Simulation summary

Task: estimate the r2SCAN result for an O atom (bonded to 2 In, 1 Ga and 1 Zn; to 1 In, 1 Ga and 1 Zn without the defect; 2.81 Å from the defect) at interstitial H (charge -1; as H on metal; nearest metals In at 1.8 Å, In at 2.8 Å, Zn at 3.1 Å, Ga at 3.1 Å and Zn at 3.3 Å) in a-InGaZnO₄ cooled at a rate of 270 × 10¹² K/s (remark: not checked against measurements; a learned potential made the glass; usually not the lowest form at this charge; without the cell's charged background, about 0.2 eV higher per unit of positive charge; with the core hole its sign may differ).
Answer: O 1s binding energy shift in the initial-state approximation, relative to the O mean in the pristine film -0.26 eV and initial-state oxygen 1s core-electron binding energy minus that of the same atom without the defect 0.00 eV